Computed values

Task: estimate the HSEsol result for the (1 1 0) Ge<sub>2</sub>SbTe<sub>4</sub> surface (C2/m, No. 12) (7.8 Å film).
Answer: calculated electronic band gap 0.00 eV

Q: What does HISS give for the (10-11) Pt<sub>2</sub>PdSi<sub>4</sub> surface (R-3m, No. 166) (9.9 Å film)?
A: The calculated electronic band gap is 0.00 eV.

Q: What does OFR2 give for the (11-20) Pd<sub>2</sub>CuAl<sub>3</sub> surface (P-3m1, No. 164) (8.5 Å film)?
A: The calculated electronic band gap is 0.00 eV.

Task: estimate the DFT (PBEsol) result for the (001) surface of YCoGe2 (Cmcm) (6.1 Å film).
Answer: calculated electronic band gap 0.00 eV

Task: estimate the r2SCAN+SOC result for the (0 1 0) Ta<sub>11</sub>Nb surface (Cmmm, No. 65) (13.9 Å film).
Answer: calculated electronic band gap 0.00 eV

Task: estimate the HSE06 hybrid DFT result for K2NiF4-type calcium orthogermanate (I4/mmm, No. 139).
Answer: calculated electronic band gap 5.11 eV

Q: What does PBEsol+DMFT give for the (1 0 1) TiNb<sub>2</sub>Ga<sub>4</sub> surface (I4/mmm, No. 139) (12.6 Å film)?
A: The calculated electronic band gap is 0.00 eV.

Q: What does HSE06 hybrid DFT give for the (1 1 0) ordered ZnSe<sub>0.5</sub>Te<sub>0.5</sub> surface (I-42d, No. 122) (10.4 Å film)?
A: The calculated electronic band gap is 2.63 eV.
In the lab, bulk ZnSe0.5Te0.5 (alloy, F-43m) shows a band gap of 2.12 eV.

Q: What does r2SCAN meta-GGA give for a sheet of MoReS3Te (Pm) (2 layers)?
A: The calculated electronic band gap is 0.00 eV.

Q: What does rev-vdW-DF2 give for In<sub>3</sub>Al<sub>3</sub>S<sub>2</sub>Te<sub>4</sub> (Cm, No. 8)?
A: The calculated electronic band gap is 1.07 eV.

Q: What does DFT (PBEsol) give for the (11-20) Ru<sub>2</sub>CoNi<sub>3</sub> surface (P3m1, No. 156) (5.2 Å film)?
A: The calculated electronic band gap is 0.00 eV.

Q: What does r2SCAN+D3(BJ)-ATM give for the (100) surface of tetragonal K₂O₄PtRb (I4̄m2, No. 119) (film 9.5 angstroms in thickness)?
A: The calculated electronic band gap is 0.00 eV.

Task: estimate the HSE03 result for the (1 0 0) Co<sub>2</sub>Pt surface (Pnma, No. 62) (7.7 Å film).
Answer: calculated electronic band gap 0.00 eV

Task: estimate the HISS result for a (001) thin film of TaV<sub>5</sub>W<sub>6</sub> (about 13 Å thick ({110} on the underlying cubic axes), with Nb for the outermost V).
Answer: calculated electronic band gap 0.00 eV

Task: estimate the HSEsol result for the (1 0 0) CaCu<sub>2</sub>Zn<sub>2</sub> surface (I4/mmm, No. 139) (4.1 Å film).
Answer: calculated electronic band gap 0.00 eV

Task: estimate the DFT (PBEsol) result for the (110) surface of Mg4Au5Al (P4/mmm) (9.2 Å film).
Answer: calculated electronic band gap 0.00 eV

Task: estimate the HSE06 hybrid DFT result for Zr2CrTi2Mn (Cmcm) (remark: doubtful: it relaxed to a cell whose proportions differ from the given one's by over 8%).
Answer: calculated electronic band gap 0.00 eV

Q: What does HSE06 hybrid DFT give for BaAgSbSe<sub>3</sub> (P2<sub>1</sub>/m, No. 11)?
A: The calculated electronic band gap is 1.21 eV.

Q: What does HISS give for the (1 1 0) ordered Rb<sub>0.8</sub>K<sub>0.2</sub>F surface (I4/m, No. 87) (12.4 Å film)?
A: The calculated electronic band gap is 7.20 eV.

Task: estimate the HSE06 hybrid DFT result for Mg3Y2Cu2 (Cmmm) (remark: doubtful: it relaxed to a cell whose proportions differ from the given one's by over 8%).
Answer: calculated electronic band gap 0.00 eV

Q: What does HSE06 hybrid DFT give for the (1 1 0) ordered Ga<sub>0.7</sub>Al<sub>0.3</sub> surface (C2/m, No. 12) (3.8 Å film)?
A: The calculated electronic band gap is 0.00 eV.

Task: estimate the TM result for the (11-20) AuIn<sub>2</sub>SnBi surface (P3m1, No. 156) (6.8 Å film).
Answer: calculated electronic band gap 0.00 eV

Q: What does TM give for Ba<sub>2</sub>Ca<sub>2</sub>Cd<sub>2</sub>AsPBi<sub>2</sub> (Cm, No. 8)?
A: The calculated electronic band gap is 0.33 eV.

Task: estimate the HSE06 hybrid DFT result for the (11-20) IrAg<sub>2</sub>CuAl<sub>4</sub> surface (P3m1, No. 156) (6.3 Å film).
Answer: calculated electronic band gap 0.00 eV